| compound | symmetry | case | theory | remark | result |
|---|---|---|---|---|---|
| Co$_{2}$Rh$_{3}$PtNi$_{2}$ | Cm, No. 8 | - | PET-OMat-S (machine-learned potential) | - | transverse speed of sound in a polycrystal 2.871 km/s; elastic Debye temperature 404.6 K |
| AgCuF$_{6}$(11$\bar{2}$0) surface | R$\bar{3}$, No. 148 | 5.2 Å film | r2SCAN | - | electron affinity 8.72 eV |
| LiAlSe2 | I-42d | (110) surface, 8.3 Å film | HSEsol | doubtful: it includes the strain energy of another functional's geometry | surface energy 0.55 J/m2 |
| PbZrO$_{3}$ | R$\bar{3}$c, No. 167 | - | ωB97X | doubtful: the step to a band edge, which was taken from another method's bands, may not hold here | median energy of the optical transitions 12.50 eV |